[r²SCAN] La2Ir3CuGa4 in P-4m2: Cu 3d electron count per atom (filled states) = 9.7, Cu 3d-band center vs. EF (occupied states) = -3.34 eV, Ga 4s electron count per atom (filled states) = 1.2, Ga 4s-band center vs. EF (occupied states) = -6.98 eV, Ga 4p electron count per atom (filled states) = 2.1, Ga 4p-band center vs. EF (occupied states) = -3.26 eV
[r2SCAN+rVV10] Li2CeSnCl8 in P-1: Ce 5d electron count per atom (filled states) = 1.9, Ce 4f electron count per atom (filled states) = 1.0, Ce 4f-band center vs. VBM (occupied states) = -1.86 eV, Sn 5s electron count per atom (filled states) = 1.9, Sn 5s-band center vs. VBM (occupied states) = -4.41 eV, Sn 5p electron count per atom (filled states) = 1.3
[r²SCAN] SrIn₆ in P4/nbm: In 5s electron count per atom (filled states) = 1.2, In 5s-band center vs. EF (occupied states) = -5.32 eV, In 5p electron count per atom (filled states) = 2.1, In 5p-band center vs. EF (occupied states) = -2.88 eV
[r²SCAN] HfPt₉Sn₂ in P4/mmm: Hf 5d electron count per atom (filled states) = 2.9, Hf 5d-band center vs. EF (occupied states) = -4.06 eV, Pt 5d electron count per atom (filled states) = 9.0, Pt 5d-band center vs. EF (occupied states) = -3.60 eV, Sn 5s electron count per atom (filled states) = 1.4, Sn 5s-band center vs. EF (occupied states) = -8.34 eV
[r²SCAN] AlMoSbO6 in P-31c: Sb 5p electron count per atom (filled states) = 1.1, Sb 5p-band center vs. VBM (occupied states) = -6.68 eV, O 2p electron count per atom (filled states) = 5.0, O 2p-band center vs. VBM (occupied states) = -4.67 eV
[r²SCAN] Ga₂Ti₅N₃ in R-3m: N 2p electron count per atom (filled states) = 4.1, N 2p-band center vs. EF (occupied states) = -5.64 eV
[r²SCAN] YIrPtSi₂ in P4/nmm: Y 4d electron count per atom (filled states) = 2.1, Y 4d-band center vs. EF (occupied states) = -3.08 eV, Ir 5d electron count per atom (filled states) = 8.1, Ir 5d-band center vs. EF (occupied states) = -3.66 eV, Pt 5d electron count per atom (filled states) = 8.9, Pt 5d-band center vs. EF (occupied states) = -4.91 eV
[r2SCAN+rVV10] gallium telluride (GaTe) in C2/m: Ga 4s electron count per atom (filled states) = 1.2, Ga 4s-band center vs. VBM (occupied states) = -6.99 eV, Ga 4p electron count per atom (filled states) = 1.9, Te 5s electron count per atom (filled states) = 1.7, Te 5s-band center vs. VBM (occupied states) = -11.43 eV, Te 5p electron count per atom (filled states) = 4.2
[r²SCAN] Pr₂OSe₂ in P2₁/c: Pr 5d electron count per atom (filled states) = 1.6, Pr 5d-band center vs. VBM (occupied states) = -2.59 eV, O 2p electron count per atom (filled states) = 4.9, O 2p-band center vs. VBM (occupied states) = -2.87 eV, Se 4p electron count per atom (filled states) = 4.7, Se 4p-band center vs. VBM (occupied states) = -1.61 eV
[r2SCAN+U] perovskite lanthanum titanium trioxide in Pnma: O 2p electron count per atom (filled states) = 4.9, O 2p-band center vs. VBM (occupied states) = -4.86 eV
[r2SCAN+rVV10] C₁₀H₈Cu₂N₈ in P2₁/c: Cu 3d electron count per atom (filled states) = 9.7, Cu 3d-band center vs. VBM (occupied states) = -1.16 eV, C 2p electron count per atom (filled states) = 2.6, C 2p-band center vs. VBM (occupied states) = -6.29 eV, N 2p electron count per atom (filled states) = 3.3, N 2p-band center vs. VBM (occupied states) = -6.03 eV
[r2SCAN+rVV10] RbAg₂TaTe₄ in Ama2: Rb 4p electron count per atom (filled states) = 6.0, Rb 4p-band center vs. VBM (occupied states) = -11.63 eV, Ag 4d electron count per atom (filled states) = 9.8, Ag 4d-band center vs. VBM (occupied states) = -4.39 eV, Ta 5d electron count per atom (filled states) = 4.0, Ta 5d-band center vs. VBM (occupied states) = -2.52 eV
[r²SCAN] Sc₂PTe in R-3m: Sc 3d electron count per atom (filled states) = 1.9, Sc 3d-band center vs. EF (occupied states) = -2.95 eV, P 3p electron count per atom (filled states) = 4.1, P 3p-band center vs. EF (occupied states) = -3.53 eV, Te 5s electron count per atom (filled states) = 1.7, Te 5s-band center vs. EF (occupied states) = -12.24 eV
[r2SCAN+rVV10] MgGe₂Te₃ in Immm: Ge 4s electron count per atom (filled states) = 1.9, Ge 4s-band center vs. VBM (occupied states) = -7.52 eV, Ge 4p electron count per atom (filled states) = 2.1, Te 5s electron count per atom (filled states) = 1.8, Te 5s-band center vs. VBM (occupied states) = -11.46 eV, Te 5p electron count per atom (filled states) = 4.5
[r²SCAN] La2ScInO in P4/mmm: La 5d electron count per atom (filled states) = 2.2, La 5d-band center vs. EF (occupied states) = -1.79 eV, La 4f electron count per atom (filled states) = 0.1, La 4f-band center vs. EF (occupied states) = -1.87 eV, Sc 3d electron count per atom (filled states) = 1.5, Sc 3d-band center vs. EF (occupied states) = -1.69 eV
[r²SCAN] LaScIr in Pnma: Ir 5d electron count per atom (filled states) = 8.0, Ir 5d-band center vs. EF (occupied states) = -2.72 eV
[r²SCAN] ScNiRu2Ga4 in R-3m: Sc 3d electron count per atom (filled states) = 1.9, Sc 3d-band center vs. EF (occupied states) = -2.24 eV, Ni 3d electron count per atom (filled states) = 8.9, Ni 3d-band center vs. EF (occupied states) = -2.37 eV, Ru 4d electron count per atom (filled states) = 7.5, Ru 4d-band center vs. EF (occupied states) = -2.41 eV
[r2SCAN+rVV10] C₈H₈EuNO₉ in P-1: Eu 4f electron count per atom (filled states) = 6.2, Eu 4f-band center vs. VBM (occupied states) = -0.99 eV, C 2p electron count per atom (filled states) = 2.5, C 2p-band center vs. VBM (occupied states) = -5.38 eV, O 2p electron count per atom (filled states) = 4.7, O 2p-band center vs. VBM (occupied states) = -3.24 eV
[r2SCAN+U] Sr₂Fe(PO₄)₃ in C2/c: Fe 3d electron count per atom (filled states) = 5.6, Fe 3d-band center vs. VBM (occupied states) = -5.89 eV, P 3p electron count per atom (filled states) = 1.0, P 3p-band center vs. VBM (occupied states) = -4.71 eV, O 2p electron count per atom (filled states) = 5.0, O 2p-band center vs. VBM (occupied states) = -2.61 eV
[r2SCAN+rVV10] TlAgTeO3 in Iba2: Te 5s electron count per atom (filled states) = 1.3, Te 5s-band center vs. VBM (occupied states) = -8.67 eV, Te 5p electron count per atom (filled states) = 2.0, Te 5p-band center vs. VBM (occupied states) = -4.37 eV, O 2p electron count per atom (filled states) = 5.0, O 2p-band center vs. VBM (occupied states) = -2.97 eV
[r2SCAN+U] K₃Mn₄F₁₂ in Im-3m: K 3p electron count per atom (filled states) = 6.0, K 3p-band center vs. EF (occupied states) = -12.92 eV, Mn 3d electron count per atom (filled states) = 5.0, Mn 3d-band center vs. EF (occupied states) = -3.07 eV, F 2p electron count per atom (filled states) = 5.7, F 2p-band center vs. EF (occupied states) = -4.94 eV
[r²SCAN] Sc₈RhSn₂ in Immm: Sc 3d electron count per atom (filled states) = 1.9, Sc 3d-band center vs. EF (occupied states) = -1.56 eV, Rh 4d electron count per atom (filled states) = 8.3, Rh 4d-band center vs. EF (occupied states) = -3.25 eV, Sn 5s electron count per atom (filled states) = 1.4, Sn 5s-band center vs. EF (occupied states) = -8.14 eV
[r²SCAN] Y₅Ni₂In₄ in Pbam: Y 4d electron count per atom (filled states) = 2.1, Y 4d-band center vs. EF (occupied states) = -2.00 eV, Ni 3d electron count per atom (filled states) = 8.9, Ni 3d-band center vs. EF (occupied states) = -1.88 eV, In 5s electron count per atom (filled states) = 1.1, In 5s-band center vs. EF (occupied states) = -5.87 eV
[r²SCAN] BaSr₂Mg in I4/mmm: Ba 5p electron count per atom (filled states) = 6.0, Ba 5p-band center vs. EF (occupied states) = -14.34 eV
[r²SCAN] barium monosilicide (BaSi) in Cmcm: Ba 5p electron count per atom (filled states) = 6.0, Ba 5p-band center vs. EF (occupied states) = -14.14 eV, Si 3p electron count per atom (filled states) = 3.6, Si 3p-band center vs. EF (occupied states) = -2.37 eV
[r²SCAN] BaLa4Au5 in P4/mmm: Ba 5p electron count per atom (filled states) = 6.0, Ba 5p-band center vs. EF (occupied states) = -14.31 eV, La 5d electron count per atom (filled states) = 2.2, La 5d-band center vs. EF (occupied states) = -2.44 eV, La 4f electron count per atom (filled states) = 0.2, La 4f-band center vs. EF (occupied states) = -2.15 eV
[r²SCAN] La₃PdN in Pnma: La 5d electron count per atom (filled states) = 1.9, La 5d-band center vs. EF (occupied states) = -1.85 eV, La 4f electron count per atom (filled states) = 0.2, La 4f-band center vs. EF (occupied states) = -2.12 eV, Pd 4d electron count per atom (filled states) = 9.2, Pd 4d-band center vs. EF (occupied states) = -3.35 eV
[r²SCAN] Mn₂Rh₅CuB₂ in P4/mbm: Mn 3d electron count per atom (filled states) = 5.4, Mn 3d-band center vs. EF (occupied states) = -3.00 eV, Rh 4d electron count per atom (filled states) = 8.3, Rh 4d-band center vs. EF (occupied states) = -2.85 eV, Cu 3d electron count per atom (filled states) = 9.7, Cu 3d-band center vs. EF (occupied states) = -2.46 eV
[r2SCAN+U] ScGaCr₂O₆ in R3: Cr 3d electron count per atom (filled states) = 4.1, Cr 3d-band center vs. VBM (occupied states) = -2.20 eV, O 2p electron count per atom (filled states) = 5.0, O 2p-band center vs. VBM (occupied states) = -3.36 eV
[r²SCAN] Tl₃HgCd₂F₉ in P-3m1: Tl 6s electron count per atom (filled states) = 1.9, Tl 6s-band center vs. VBM (occupied states) = -2.53 eV, Tl 6p electron count per atom (filled states) = 0.4, Tl 6p-band center vs. VBM (occupied states) = -2.83 eV, Hg 5d electron count per atom (filled states) = 9.9, Hg 5d-band center vs. VBM (occupied states) = -3.98 eV
[r²SCAN] ZrRuIrIn in F-43m: Zr 4d electron count per atom (filled states) = 2.9, Zr 4d-band center vs. EF (occupied states) = -3.36 eV, Ru 4d electron count per atom (filled states) = 7.5, Ru 4d-band center vs. EF (occupied states) = -2.49 eV, Ir 5d electron count per atom (filled states) = 8.0, Ir 5d-band center vs. EF (occupied states) = -3.38 eV
[r2SCAN+rVV10] HgCd2Te3 in Cmc21: Hg 5d electron count per atom (filled states) = 10, Hg 5d-band center vs. VBM (occupied states) = -6.76 eV, Cd 4d electron count per atom (filled states) = 10, Cd 4d-band center vs. VBM (occupied states) = -8.47 eV, Te 5s electron count per atom (filled states) = 1.9, Te 5s-band center vs. VBM (occupied states) = -11.02 eV